NiS2 (space group P-3m1) was studied in PBEsol+DMFT, where its maximum dynamically screened moment of a d shell in the paramagnetic state equals 0.056 μB, its largest instantaneous d-electron local moment equals 1.035 μB and its ratio of the quasiparticle effective mass to the band mass equals 1.104.

NbPdGe (space group I4/mmm) was studied in PBEsol+DMFT, where its maximum dynamically screened moment of a d shell in the paramagnetic state equals 0.125 μB, its largest instantaneous d-electron local moment equals 1.751 μB and its ratio of the quasiparticle effective mass to the band mass equals 1.111.

W3Fe5 (space group P4/mmm) (under 3 GPa pressure) was studied in PBEsol+DMFT, where its maximum dynamically screened moment of a d shell in the paramagnetic state equals 1.482 μB and its largest instantaneous d-electron local moment equals 2.151 μB.

Within PBEsol+DMFT, BaMn2Sb2 (space group I4/mmm) (+2% uniaxial strain parallel to [100]) (remark: not the ground state) is found to have a maximum dynamically screened moment of a d shell in the paramagnetic state of 3.551 μB and a largest instantaneous d-electron local moment of 3.680 μB.

Nb5Ta (space group C2/m) was studied in PBEsol+DMFT, where its maximum dynamically screened moment of a d shell in the paramagnetic state equals 0.151 μB, its largest instantaneous d-electron local moment equals 1.744 μB and its ratio of the quasiparticle effective mass to the band mass equals 1.100.

Fe2CoPd2Ni (space group P4mm) was studied in PBEsol+DMFT, where its maximum dynamically screened moment of a d shell in the paramagnetic state equals 2.750 μB and its largest instantaneous d-electron local moment equals 2.907 μB.

Within PBEsol+DMFT, BaTi2Ir2 (space group I4/mmm) is found to have a maximum dynamically screened moment of a d shell in the paramagnetic state of 0.171 μB, a largest instantaneous d-electron local moment of 1.595 μB and a ratio of the quasiparticle effective mass to the band mass of 1.136.

Within PBEsol+DMFT, Sc3Pd2Mg (space group P4/mmm) is found to have a maximum dynamically screened moment of a d shell in the paramagnetic state of 0.015 μB, a largest instantaneous d-electron local moment of 0.747 μB and a ratio of the quasiparticle effective mass to the band mass of 1.004.

Within PBEsol+DMFT, Mg4TiAg (space group P4/mmm) is found to have a maximum dynamically screened moment of a d shell in the paramagnetic state of 0.822 μB, a largest instantaneous d-electron local moment of 1.963 μB and a ratio of the quasiparticle effective mass to the band mass of 1.544.

TiPtHg (space group P4/nmm) (+3.6% shear strain between [100] and [001]) was studied in PBEsol+DMFT, where its maximum dynamically screened moment of a d shell in the paramagnetic state equals 0.231 μB, its largest instantaneous d-electron local moment equals 1.626 μB and its ratio of the quasiparticle effective mass to the band mass equals 1.186.

MnSnF6 (space group Fm-3m) was studied in PBEsol+DMFT (remark: not the ground state), where its maximum dynamically screened moment of a d shell in the paramagnetic state equals 4.915 μB and its largest instantaneous d-electron local moment equals 4.924 μB.

BaIrRhO6 (space group P312) (-0.5% uniaxial strain along [0001]) was studied in PBEsol+DMFT, where its maximum dynamically screened moment of a d shell in the paramagnetic state equals 0.052 μB, its largest instantaneous d-electron local moment equals 1.276 μB and its ratio of the quasiparticle effective mass to the band mass equals 1.012.

Within PBEsol+DMFT, CoAu (space group P4/nmm) is found to have a maximum dynamically screened moment of a d shell in the paramagnetic state of 1.233 μB, a largest instantaneous d-electron local moment of 1.740 μB and a ratio of the quasiparticle effective mass to the band mass of 3.874.

nickel monoaluminide (space group P213) was studied in PBEsol+DMFT, where its maximum dynamically screened moment of a d shell in the paramagnetic state equals 0.035 μB, its largest instantaneous d-electron local moment equals 0.948 μB and its ratio of the quasiparticle effective mass to the band mass equals 1.157.

CaMn3O6 (space group R3) was studied in PBEsol+DMFT, where its maximum dynamically screened moment of a d shell in the paramagnetic state equals 4.788 μB and its largest instantaneous d-electron local moment equals 4.809 μB.

Within PBEsol+DMFT, V2Fe (space group P-3m1) (under 2.5 GPa pressure) is found to have a maximum dynamically screened moment of a d shell in the paramagnetic state of 0.189 μB, a largest instantaneous d-electron local moment of 1.867 μB and a ratio of the quasiparticle effective mass to the band mass of 1.287.